First-principles data

| Formula | Method | Remark | Mo-H bond length in the transition state (breaking bond) [Å] | Magnitude of the imaginary frequency at the transition state in the rigid-slab approximation [cm⁻¹] | net Bader charge on the adsorbate in the activated complex [e] | Zero-point energy contribution to the forward activation barrier [eV] |
|---|---|---|---|---|---|---|
| MoHO₂Cl(a) → MoO₂Cl(a) + H(a) on the Mo(110) facet | rev-vdW-DF2 | the barrier may be too low, as DFT didn't follow the whole path | 2.32 | 359 | -2.40 | -0.06 |